Simulation summary

## Ba2Ga4PSe7 (space group C222), close pair
HSE06 hybrid DFT results
calculated max. energy gap near EF: 1.192 eV
calculated energy gap between occupied and unoccupied states: 0.728 eV
total spin moment ms of the cell: 2 μ_B
highest spin magnetic moment among all atomic sites: 0.454 μ_B
pair association energy (negative favors association): 0.014 eV

## Fe₃IrSc₂ (space group R-3m, No. 166), Ni_Fe center, substituted fraction x = 1/12
DFT (PBEsol) results
density of electronic states g(E) within roughly 0.4 eV on either side of the Fermi level: 0.935 states/eV per atom
DOS spin polarization near EF: -14.78 %
total spin moment ms of the cell: 17.6 μ_B
highest spin magnetic moment among all atomic sites: 1.827 μ_B

## AlCuNiZr(11-20) slab (space group P-6m2, No. 187), 10.3 Å thin film
HSE06 hybrid DFT results
remark: doubtful: it includes the strain energy of another functional's geometry
surface energy: 2.01 J/m2

## As₂Cu₃K₃ (space group R-3m, No. 166), neutral V_Cu center, supercell of 32 atoms
r2SCAN meta-GGA results
maximum displacement of a host atom from its unrelaxed position: 0.207 angstrom

## Ba₂GaNbO₆ (space group P4/mmm, No. 123), F_O center (next to 1 Ga and 1 Nb), substituted fraction x = 1/24
r2SCAN meta-GGA results
unit-cell edge length a: 4.031 angstrom
unit-cell parameter c: 8.202 angstrom
average distance from the dopant site to its 2 nearest neighbors: 2.227 angstrom
lattice volume change on a per-atom basis: 0.353 %

## Ca2Pd3 (space group P4/mbm), (100) surface, 7.0 Å film
r²SCAN+rVV10+SOC results
work function Φ: 3.11 eV

## MoNbW₂, (010) thin film, ~9 Å thick, indexed on the ordered crystal's axes, outermost Mo replaced by Ta
r2SCAN meta-GGA results
density of electronic states g(E) within roughly 0.2 eV on either side of the Fermi level: 0.635 states/eV per atom

## InPd₂Yb₂ (space group P4/mbm, No. 127), Cd_In center, substituted fraction x = 1/6
r²SCAN+SOC results
remark: doubtful: the average over energy may be far from the value at the Fermi level itself, and can even change the other way
density of electronic states g(E) within roughly 0.4 eV on either side of the Fermi level: 4.044 states/eV per atom